Computed values

HSE06 gives tetragonal P$_{3}$RbZn$_{4}$ [P4/mmm] a net magnetization of 0.00 μ_B/atom. r²SCAN predicts that tetragonal AlMg$_{4}$PS$_{4}$ [I$\bar{4}$] has a maximum eigenvalue of the hole effective-mass tensor of 14.2 m₀, an energy separation between the highest and second-highest valence bands at the VBM k-point of 0.13 eV, a minimum direct CB1–CB2 splitting near the CBM of 0.91 eV and a minimum energy spacing between the highest and second-highest valence bands near the band edge of 0.00 eV.